Calculated properties

## tetragonal Zr<sub>2</sub>CN (space group P4/mmm), (110) face
DFT (r2SCAN) results
specific surface energy: 1.56 J/m²

## tetragonal Ni<sub>2</sub>B (space group I4/mcm), (211) face, spin polarisation off
DFT (r2SCAN) results
specific surface energy: 2.41 J/m²

## Rb3V5O14 (space group P31m), (2-1-11) surface
DFT (r2SCAN) results
specific surface energy: 0.61 J/m²

## CaLu2Co9 (space group R-3m), (01-12) surface
DFT (r2SCAN) results
specific surface energy: 1.84 J/m²

## monoclinic Sn<sub>2</sub>Zn<sub>2</sub>As<sub>3</sub>P (space group C2), (20-1) face
DFT (r2SCAN) results
remark: may be polar
specific surface energy: 0.85 J/m²

## UMn4Al8 (space group I4/mmm), (101) surface
DFT (r2SCAN) results
specific surface energy: 1.65 J/m²

## monoclinic Pb<sub>2</sub>Mg<sub>2</sub>As<sub>3</sub>P (space group C2), (001) face
r2SCAN+rVV10 results
remark: may be polar
specific surface energy: 0.70 J/m²

## Ag8BiCd16Ga7S32 (space group Cm), (110) surface
DFT (r2SCAN) results
specific surface energy: 0.35 J/m²

## rhombohedral Cu<sub>6</sub>Pt (space group R-3m), (10-17) face
DFT (r2SCAN) results
specific surface energy: 1.59 J/m²

## rhombohedral Ca<sub>7</sub>Zr<sub>8</sub>GeB<sub>16</sub>O<sub>48</sub> (space group R3), (01-12) face
DFT (r2SCAN) results
specific surface energy: 0.76 J/m²

## cubic InCuMg (space group F-43m), (331) face
r2SCAN+rVV10 results
specific surface energy: 1.10 J/m²

## tetragonal BeCu<sub>2</sub>SiTe<sub>4</sub> (space group I-42m), (001) face
r2SCAN+rVV10 results
specific surface energy: 0.62 J/m²